Relaxed structures from a DFT study of S on Si's site at the 30° Shockley partial in Si (Fd-3m)

They can include metastable forms and reference structures, such as a clean host or a free molecule. Learned potentials proposed many of the starting structures, and made any amorphous part.

The defect in the dipole's cell (SSi575, charge +2), relaxed in r2SCAN:
576
Lattice="20.5541 -18.8822 0.9265 19.5229 18.8822 -0.7957 0 0 15.3992" pbc="T T T"
Si 11.989 9.037 -0.325
Si 27.568 9.815 -0.261
Si 16.496 5.892 -0.155
Si 25.379 6.672 -0.158
Si 25.359 9.021 -0.179
Si 14.222 9.835 -0.225
Si 14.24 12.212 -0.223
Si 16.55 3.534 -0.081
Si 23.221 3.529 -0.05
Si 23.169 5.883 -0.115
Si 18.722 6.668 -0.122
Si 18.703 9.027 -0.147
Si 20.927 9.805 -0.139
Si 20.937 12.164 -0.119
Si 23.157 12.948 -0.142
Si 16.489 12.965 -0.143
Si 16.543 15.326 -0.081
Si 23.196 15.306 -0.079
Si 21.013 2.741 -0.034
Si 18.789 16.111 -0.048
Si 12.38 -0.411 0.141
Si 18.915 -0.397 0.089
Si 14.553 0.391 0.072
Si 21.122 0.386 0.075
Si 27.714 0.427 0.075
Si 19.048 -2.753 0.186
Si 12.422 -2.779 0.266
Si 25.742 -2.749 0.275
Si 28.087 -6.654 0.407
Si 10.288 -6.038 0.435
Si 10.283 -3.729 0.432
Si 30.319 -5.828 0.502
Si 30.329 -3.435 0.459
Si 8.048 -6.733 0.552
Si 5.88 -2.775 0.661
Si 32.595 -2.688 0.795
Si 5.961 -0.393 0.834
Si 3.797 0.412 0.921
Si 39.521 -0.401 1.022
Si 37.313 0.399 1.05
Si 32.814 -0.339 1.172
Si 4.069 2.766 1.154
Si 6.335 3.533 1.235
Si 6.379 5.898 1.317
Si 33.114 3.604 1.428
Si 33.132 5.941 1.484
Si 8.627 6.652 1.516
Si 10.873 9.846 1.574
Si 9.189 -0.625 1.709
Si 10.95 2.696 1.678
Si 30.904 2.882 1.696
Si 13.133 5.884 1.677
Si 28.684 6.74 1.658
Si 15.349 9.043 1.715
Si 28.681 9.07 1.653
Si 13.173 3.52 1.762
Si 26.528 3.556 1.838
Si 19.839 5.883 1.815
Si 26.492 5.907 1.766
Si 15.362 6.677 1.75
Si 22.058 6.663 1.811
Si 22.035 9.018 1.787
Si 17.584 9.814 1.77
Si 24.252 9.798 1.755
Si 24.252 12.148 1.77
Si 17.6 12.176 1.787
Si 19.831 12.955 1.809
Si 17.677 2.747 1.869
Si 24.333 2.749 1.885
Si 19.896 3.526 1.882
Si 19.884 15.314 1.874
Si 22.11 16.108 1.863
Si 15.599 -0.398 2.046
Si 22.243 -0.401 2.013
Si 28.82 -0.379 2.001
Si 11.247 0.37 2.037
Si 17.807 0.393 2.014
Si 24.434 0.395 2.006
Si 17.961 -16.122 2.083
Si 20.186 -15.324 2.064
Si 20.239 -12.965 2.148
Si 20.174 -3.537 2.122
Si 15.726 -2.754 2.132
Si 22.391 -2.755 2.133
Si 15.82 -12.163 2.204
Si 22.468 -12.18 2.165
Si 15.821 -9.812 2.233
Si 22.486 -9.819 2.199
Si 18.037 -9.03 2.195
Si 24.718 -9.041 2.246
Si 18.014 -6.675 2.184
Si 24.706 -6.678 2.228
Si 13.57 -5.908 2.244
Si 20.231 -5.893 2.176
Si 13.526 -3.553 2.193
Si 26.896 -3.528 2.233
Si 30.894 0.609 2.246
Si 26.937 -5.891 2.306
Si 9.17 -2.884 2.323
Si 29.119 -2.707 2.316
Si 29.2 -9.847 2.401
Si 11.388 -9.07 2.353
Si 11.375 -6.731 2.371
Si 31.447 -6.653 2.456
Si 6.943 -5.963 2.498
Si 6.962 -3.622 2.539
Si 33.695 -5.896 2.634
Si 33.744 -3.532 2.697
Si 7.26 0.367 2.687
Si 36.011 -2.77 2.784
Si 2.716 -0.404 2.829
Si 0.522 0.401 2.867
Si 36.29 -0.416 2.988
Si 34.124 0.386 3.039
Si 7.479 2.708 3.145
Si 34.203 2.758 3.298
Si 32.029 6.713 3.431
Si 9.748 3.436 3.534
Si 9.752 5.828 3.475
Si 11.989 9.034 3.526
Si 29.798 3.714 3.592
Si 29.79 6.021 3.575
Si 11.986 6.653 3.575
Si 14.228 9.814 3.633
Si 27.58 9.811 3.608
Si 14.252 12.181 3.643
Si 14.315 2.74 3.73
Si 27.656 2.77 3.749
Si 16.488 5.894 3.696
Si 23.178 5.885 3.741
Si 18.717 6.668 3.729
Si 25.389 6.677 3.7
Si 18.7 9.029 3.702
Si 25.364 9.027 3.676
Si 20.925 9.809 3.711
Si 20.94 12.169 3.728
Si 16.493 12.954 3.716
Si 23.164 12.951 3.707
Si 21.023 2.744 3.821
Si 16.54 3.532 3.771
Si 23.232 3.53 3.809
Si 16.554 15.314 3.786
Si 23.214 15.311 3.765
Si 18.792 16.106 3.812
Si 18.951 -0.393 3.94
Si 21.155 0.39 3.937
Si 27.706 0.405 3.902
Si 21.279 -16.116 3.983
Si 16.884 -15.317 4.031
Si 23.519 -15.322 4.009
Si 19.055 -2.75 4.037
Si 12.227 -0.428 4.047
Si 25.531 -0.398 3.952
Si 14.441 0.388 3.953
Si 16.92 -12.96 4.111
Si 23.578 -12.961 4.093
Si 19.138 -12.174 4.082
Si 19.147 -9.815 4.117
Si 21.37 -9.034 4.121
Si 21.351 -6.675 4.109
Si 16.903 -5.894 4.11
Si 23.576 -5.898 4.138
Si 16.847 -3.539 4.058
Si 23.524 -3.54 4.078
Si 12.415 -2.775 4.123
Si 25.745 -2.747 4.124
Si 25.819 -12.186 4.158
Si 25.844 -9.818 4.183
Si 14.714 -9.032 4.167
Si 14.692 -6.682 4.159
Si 12.509 -9.837 4.25
Si 28.084 -9.038 4.3
Si 28.092 -6.659 4.254
Si 10.245 -5.918 4.293
Si 30.33 -5.84 4.347
Si 10.224 -3.556 4.296
Si 30.345 -3.453 4.291
Si 8.044 -6.725 4.414
Si 5.919 -2.795 4.503
Si 32.636 -2.737 4.62
Si 6.135 -0.431 4.62
Si 3.926 0.393 4.721
Si 30.951 0.6 4.71
Si 33.015 -0.408 4.941
Si 39.515 -0.408 4.916
Si 37.328 0.397 4.965
Si 4.086 2.756 4.993
Si 6.347 3.522 5.068
Si 33.14 3.606 5.247
Si 6.386 5.891 5.157
Si 33.144 5.943 5.328
Si 30.947 2.841 5.408
Si 8.631 6.649 5.362
Si 10.872 9.845 5.426
Si 10.921 2.683 5.544
Si 13.123 5.875 5.532
Si 28.71 6.699 5.548
Si 28.693 9.041 5.525
Si 13.156 3.505 5.617
Si 26.506 5.893 5.619
Si 15.356 6.668 5.607
Si 15.348 9.034 5.576
Si 22.032 9.02 5.636
Si 17.583 9.807 5.623
Si 24.249 9.799 5.607
Si 24.246 12.148 5.625
Si 17.606 12.168 5.641
Si 29.018 -0.355 5.74
Si 24.357 2.742 5.739
Si 17.679 2.75 5.716
Si 19.896 3.529 5.729
Si 26.558 3.54 5.68
Si 19.839 5.886 5.663
Si 22.057 6.665 5.66
Si 19.836 12.952 5.66
Si 19.895 15.311 5.725
Si 22.123 16.108 5.707
Si 17.824 0.395 5.841
Si 17.964 -16.117 5.941
Si 20.187 -15.318 5.921
Si 15.628 -0.399 5.855
Si 22.27 -0.399 5.885
Si 24.478 0.389 5.885
Si 20.241 -12.959 6.002
Si 15.829 -12.159 6.05
Si 22.469 -12.173 6.018
Si 22.49 -9.812 6.049
Si 18.041 -9.027 6.047
Si 18.015 -6.672 6.038
Si 20.233 -5.891 6.028
Si 13.531 -3.558 6.043
Si 20.177 -3.534 5.974
Si 15.73 -2.755 5.975
Si 22.395 -2.754 5.985
Si 11.091 0.351 5.986
Si 15.825 -9.809 6.083
Si 24.723 -9.032 6.097
Si 24.717 -6.668 6.076
Si 13.575 -5.912 6.088
Si 26.924 -3.511 6.075
Si 29.161 -2.691 6.144
Si 29.201 -9.851 6.25
Si 11.389 -9.073 6.181
Si 11.377 -6.735 6.174
Si 26.952 -5.879 6.151
Si 31.444 -6.656 6.311
Si 9.143 -2.875 6.301
Si 6.935 -5.963 6.36
Si 6.942 -3.624 6.422
Si 33.695 -5.91 6.488
Si 33.747 -3.55 6.551
Si 36.003 -2.77 6.64
Si 2.792 -0.405 6.634
Si 7.092 0.397 6.637
Si 0.6 0.401 6.689
Si 36.206 -0.407 6.87
Si 34.02 0.427 6.914
Si 9.142 -0.621 6.952
Si 7.449 2.726 7.014
Si 34.178 2.781 7.153
Si 9.744 5.834 7.33
Si 32.036 6.708 7.277
Si 9.732 3.446 7.391
Si 29.901 3.485 7.45
Si 29.853 5.858 7.425
Si 11.981 6.656 7.428
Si 11.988 9.037 7.379
Si 16.493 5.894 7.548
Si 25.386 6.667 7.542
Si 25.362 9.017 7.522
Si 14.226 9.821 7.491
Si 27.575 9.802 7.455
Si 14.249 12.193 7.506
Si 14.327 2.739 7.577
Si 27.691 2.751 7.595
Si 16.546 3.536 7.62
Si 23.23 3.526 7.649
Si 23.173 5.881 7.587
Si 18.719 6.67 7.579
Si 18.7 9.029 7.555
Si 20.924 9.808 7.563
Si 20.935 12.166 7.583
Si 16.495 12.955 7.564
Si 23.154 12.95 7.56
Si 16.557 15.314 7.635
Si 23.193 15.308 7.623
Si 27.942 0.413 7.727
Si 21.02 2.741 7.666
Si 18.8 16.108 7.66
Si 21.295 -16.114 7.828
Si 12.375 -0.411 7.841
Si 18.922 -0.395 7.794
Si 25.701 -0.393 7.784
Si 14.547 0.391 7.773
Si 21.133 0.386 7.784
Si 16.874 -15.318 7.885
Si 23.532 -15.322 7.85
Si 23.585 -12.961 7.938
Si 19.137 -12.173 7.935
Si 16.84 -3.537 7.909
Si 23.539 -3.532 7.923
Si 19.05 -2.751 7.887
Si 16.917 -12.96 7.963
Si 25.826 -12.19 8.003
Si 19.15 -9.814 7.967
Si 25.847 -9.82 8.031
Si 14.709 -9.039 8.019
Si 21.374 -9.031 7.972
Si 14.682 -6.687 8.012
Si 21.359 -6.671 7.958
Si 16.894 -5.894 7.962
Si 23.586 -5.891 7.986
Si 12.42 -2.78 7.967
Si 25.768 -2.747 7.966
Si 12.495 -9.827 8.1
Si 28.085 -9.038 8.148
Si 28.092 -6.657 8.103
Si 10.287 -6.04 8.137
Si 10.281 -3.73 8.133
Si 30.339 -3.439 8.143
Si 30.325 -5.83 8.2
Si 8.05 -6.742 8.261
Si 5.877 -2.771 8.362
Si 32.627 -2.737 8.46
Si 5.957 -0.39 8.535
Si 3.792 0.414 8.623
Si 39.577 -0.408 8.732
Si 32.928 -0.408 8.796
Si 37.391 0.396 8.77
Si 4.068 2.767 8.854
Si 6.334 3.534 8.935
Si 6.379 5.899 9.017
Si 33.133 3.603 9.126
Si 33.141 5.939 9.181
Si 8.627 6.654 9.217
Si 10.872 9.852 9.277
Si 9.185 -0.624 9.409
Si 10.948 2.697 9.378
Si 30.982 2.739 9.417
Si 13.132 5.885 9.378
Si 28.722 6.664 9.351
Si 15.349 9.04 9.428
Si 28.698 9.016 9.353
Si 13.171 3.52 9.463
Si 26.553 3.536 9.508
Si 19.838 5.883 9.513
Si 26.509 5.887 9.456
Si 15.361 6.675 9.457
Si 22.057 6.663 9.508
Si 22.034 9.018 9.485
Si 17.583 9.813 9.475
Si 24.251 9.797 9.452
Si 24.252 12.148 9.469
Si 17.601 12.174 9.496
Si 19.831 12.955 9.514
Si 17.676 2.746 9.567
Si 24.355 2.739 9.573
Si 19.895 3.526 9.577
Si 19.887 15.314 9.584
Si 22.112 16.109 9.568
Si 15.595 -0.4 9.745
Si 22.295 -0.4 9.699
Si 11.243 0.37 9.737
Si 17.801 0.391 9.711
Si 24.513 0.386 9.676
Si 17.972 -16.12 9.786
Si 20.193 -15.32 9.766
Si 20.181 -3.534 9.82
Si 15.723 -2.757 9.832
Si 22.401 -2.755 9.828
Si 29.014 -0.355 9.75
Si 20.244 -12.962 9.851
Si 15.828 -12.164 9.905
Si 22.472 -12.177 9.866
Si 15.825 -9.814 9.933
Si 22.489 -9.816 9.899
Si 18.04 -9.029 9.895
Si 24.722 -9.037 9.946
Si 18.017 -6.674 9.884
Si 24.712 -6.674 9.926
Si 13.569 -5.913 9.945
Si 20.236 -5.891 9.875
Si 13.524 -3.557 9.893
Si 26.912 -3.524 9.924
Si 26.944 -5.888 10.003
Si 9.169 -2.883 10.023
Si 29.137 -2.704 10.01
Si 29.2 -9.845 10.102
Si 11.388 -9.078 10.054
Si 11.373 -6.737 10.072
Si 31.193 0.479 10.085
Si 31.443 -6.645 10.163
Si 6.941 -5.959 10.196
Si 6.96 -3.619 10.238
Si 33.687 -5.875 10.348
Si 33.724 -3.5 10.411
Si 7.257 0.369 10.387
Si 36.009 -2.768 10.488
Si 2.725 -0.404 10.54
Si 0.534 0.401 10.587
Si 36.346 -0.425 10.694
Si 34.187 0.373 10.67
Si 7.479 2.709 10.845
Si 34.214 2.737 10.984
Si 32.027 6.692 11.128
Si 9.748 3.437 11.234
Si 9.752 5.829 11.175
Si 11.988 9.038 11.228
Si 29.815 3.587 11.279
Si 29.813 5.93 11.289
Si 11.985 6.655 11.276
Si 14.223 9.827 11.34
Si 27.582 9.803 11.287
Si 14.315 2.739 11.429
Si 27.637 2.769 11.448
Si 16.489 5.889 11.397
Si 23.18 5.881 11.431
Si 18.716 6.667 11.428
Si 25.392 6.669 11.384
Si 18.701 9.027 11.403
Si 25.367 9.02 11.368
Si 20.926 9.808 11.41
Si 14.241 12.201 11.353
Si 20.941 12.168 11.43
Si 16.487 12.96 11.42
Si 23.164 12.951 11.406
Si 21.025 2.741 11.511
Si 16.54 3.529 11.47
Si 23.235 3.525 11.491
Si 16.542 15.32 11.493
Si 23.216 15.311 11.467
Si 18.783 16.107 11.517
Si 18.955 -0.397 11.625
Si 25.58 -0.401 11.648
Si 21.162 0.386 11.61
Si 27.766 0.422 11.574
Si 21.281 -16.114 11.687
Si 16.887 -15.32 11.737
Si 23.52 -15.32 11.711
Si 19.055 -2.753 11.733
Si 12.225 -0.429 11.745
Si 14.438 0.387 11.651
Si 16.919 -12.965 11.814
Si 23.579 -12.96 11.794
Si 19.137 -12.175 11.784
Si 19.147 -9.817 11.817
Si 21.371 -9.033 11.821
Si 21.353 -6.675 11.808
Si 16.9 -5.899 11.809
Si 23.58 -5.896 11.837
Si 16.846 -3.543 11.756
Si 23.529 -3.539 11.775
Si 12.414 -2.776 11.822
Si 25.754 -2.749 11.815
Si 25.819 -12.185 11.859
Si 25.843 -9.818 11.884
Si 14.709 -9.044 11.868
Si 14.69 -6.69 11.859
Si 12.504 -9.853 11.951
Si 28.08 -9.038 12.001
Si 28.083 -6.659 11.956
Si 10.244 -5.919 11.991
Si 10.223 -3.557 11.995
Si 30.311 -3.454 11.989
Si 8.045 -6.731 12.103
Si 30.314 -5.839 12.055
Si 5.919 -2.792 12.203
Si 32.538 -2.627 12.278
Si 6.137 -0.429 12.324
Si 32.634 -0.221 12.326
Si 3.929 0.394 12.43
Si 39.505 -0.408 12.63
Si 37.314 0.401 12.685
Si 4.088 2.758 12.695
Si 6.349 3.523 12.769
Si 6.387 5.892 12.858
Si 33.109 3.527 12.959
Si 33.107 5.891 13.027
Si 8.632 6.652 13.062
Si 10.872 9.851 13.126
Si 10.922 2.683 13.243
Si 30.86 2.852 13.234
Si 13.124 5.874 13.23
Si 28.697 6.706 13.217
Si 28.687 9.046 13.204
Si 13.157 3.505 13.316
Si 26.495 5.898 13.314
Si 15.356 6.667 13.305
Si 15.348 9.034 13.272
Si 22.034 9.017 13.333
Si 17.583 9.808 13.323
Si 24.251 9.795 13.3
Si 24.248 12.145 13.322
Si 17.604 12.17 13.34
Si 17.681 2.747 13.412
Si 24.336 2.743 13.432
Si 19.899 3.527 13.423
Si 26.532 3.547 13.376
Si 19.841 5.883 13.359
Si 22.059 6.662 13.353
Si 19.835 12.953 13.359
Si 19.894 15.312 13.424
Si 22.122 16.108 13.407
Si 15.631 -0.4 13.549
Si 17.828 0.392 13.531
Si 17.963 -16.116 13.648
Si 20.187 -15.316 13.624
Si 22.248 -0.404 13.563
Si 28.815 -0.318 13.562
Si 24.446 0.389 13.55
Si 20.241 -12.958 13.703
Si 22.47 -12.171 13.719
Si 22.491 -9.809 13.75
Si 18.028 -9.042 13.746
Si 18.007 -6.684 13.737
Si 20.226 -5.899 13.727
Si 13.531 -3.559 13.74
Si 20.171 -3.541 13.671
Si 15.73 -2.756 13.672
Si 22.389 -2.759 13.68
Si 11.093 0.351 13.685
S 30.799 0.661 13.717
Si 15.802 -12.192 13.752
Si 15.809 -9.833 13.783
Si 24.725 -9.027 13.798
Si 24.718 -6.661 13.778
Si 13.574 -5.913 13.786
Si 26.915 -3.49 13.781
Si 11.387 -9.075 13.876
Si 11.377 -6.737 13.872
Si 26.953 -5.866 13.855
Si 29.16 -2.664 13.863
Si 29.201 -9.847 13.95
Si 31.438 -6.647 14.011
Si 6.936 -5.963 14.049
Si 9.145 -2.875 14
Si 6.944 -3.624 14.117
Si 33.668 -5.839 14.173
Si 33.688 -3.447 14.229
Si 35.97 -2.745 14.33
Si 2.785 -0.405 14.339
Si 7.097 0.397 14.338
Si 0.59 0.4 14.398
Si 36.078 -0.377 14.535
Si 33.829 0.421 14.519
Si 9.146 -0.622 14.652
Si 7.451 2.727 14.714
Si 34.159 2.75 14.872
Si 9.745 5.835 15.028
Si 32.023 6.705 14.978
Si 9.734 3.446 15.09
Si 29.804 5.958 15.134
Si 11.983 6.655 15.126
Si 29.799 3.618 15.184
Si 14.33 2.739 15.275
Si 27.625 2.777 15.313
Si 21.294 -16.115 15.53
Si 25.541 -0.402 15.499
Si 16.854 -15.326 15.587
Si 23.532 -15.322 15.551
Si 23.585 -12.961 15.638
Si 19.127 -12.18 15.633
Si 16.839 -3.538 15.608
Si 23.521 -3.541 15.625
Si 16.905 -12.969 15.663
Si 25.826 -12.19 15.703
Si 19.143 -9.821 15.667
Si 25.846 -9.82 15.731
Si 14.705 -9.04 15.717
Si 21.367 -9.037 15.671
Si 14.681 -6.687 15.71
Si 21.35 -6.678 15.657
Si 16.892 -5.895 15.66
Si 23.575 -5.898 15.688
Si 12.493 -9.828 15.797
Si 28.083 -9.036 15.848
